Compound & Symmetry & Case & Theory & Remark & Result \\
\hline
SrY$_{2}$Al$_{9}$ & R$\bar{3}$m, no. 166 & Zr$_{\mathrm{Sr}}$, 1-in-4 replacement & PBEsol & - & substitutional energy 0.7 eV \\
BaSb$_{3}$ & C2/m, no. 12 & P$_{\mathrm{Sb}}$ (3-fold site), 1-in-24 replacement & r²SCAN & - & mean density of states in a window of roughly ±0.4 eV centred on E$_{F}$ 0.156 states/eV per atom \\
Tl$_{2}$ZrBr$_{6}$ & C2/m, no. 12 & - & PET-OMat-S (machine-learned potential) & without LO-TO splitting & ω$_{max}$(Γ) 209 cm-1 \\
ordered Hg$_{0.5}$Zn$_{0.5}$S & Pmc2$_{1}$, no. 26 & (010) face, 13.8 Å thin film & r²SCAN & - & valence band maximum below the vacuum level 5.9 eV \\
ordered Mg$_{0.2}$Cd$_{0.8}$S & R3m, no. 160 & - & HSE06 & - & E$_{f}$ -0.9 eV atom⁻¹ \\
HfNb$_{2}$WN$_{4}$ & P$\bar{6}$m2, no. 187 & - & PET-OMat-S (machine-learned potential) & - & lowest optical phonon frequency at Γ (imaginary shown as negative) 87.84 cm-1 \\
AuAsTe4 & C2/m & (010) surface, 8.4 Å film & PBEsol & - & work function φ 4.4 eV \\
AuSn5Sb4 & I4/mmm & - & r²SCAN & - & lattice parameter a 4.286 Å; cell parameter along the c axis 30.16 Å; volumetric mass density 7.657 g/cm^3; mean NN distance 2.960 Å; minimum interatomic distance 2.794 Å \\
LaRhSn$_{2}$ & C2/m, no. 12 & - & vdW-DF-cx & - & mean density of states in a window of roughly ±0.4 eV centred on E$_{F}$ 0.506 states/eV per atom \\
tricopper silicide & Pmmn, no. 59 & Fe$_{\mathrm{Cu}}$ (site 1 of 2), 1-in-24 replacement & PET-OMat-S (machine-learned potential) & - & substitutional energy 0.1 eV \\
SbTaO$_{4}$ & Pnna, no. 52 & Mo$_{\mathrm{Ta}}$, 1-in-8 replacement & PBEsol & - & cell spin magnetic moment 1 Bohr magnetons; largest on-site spin moment 0.449 Bohr magnetons \\
AuNiBi$_{2}$ & P$\bar{3}$m1, no. 164 & (10$\bar{1}$0) face, 7.5 Å thin film & r²SCAN & - & work function φ 4.3 eV \\
ScTi$_{3}$Co$_{4}$Ni$_{4}$ & Cm, no. 8 & - & r²SCAN & doubtful & net magnetization 0.3 μ_B/atom \\
Pt$_{3}$Se$_{4}$ & R$\bar{3}$m, no. 166 & I$_{\mathrm{Se}}$ (site 2 of 2), 1-in-16 replacement & rVV10 & - & substitutional energy 0.1 eV \\
Y$_{9}$In$_{3}$N$_{2}$ & P$\bar{3}$m1, no. 164 & P$_{\mathrm{N}}$, 1-in-4 replacement & SevenNet-0 (machine-learned potential) & - & substitutional energy 1.3 eV \\
K2NiF4 & I4/mmm & - & r²SCAN & not the ground state & net magnetization 0.3 μ_B/atom \\